Computed values

With r2SCAN meta-GGA, we obtain for a neutral Ru vacancy in Pr2Ru2O7 (Fd-3m) (Ru-rich) (remark: ends as Pr on Ru's site beside a vacancy of Pr) a change of net moment without 4f moments of 2 μB.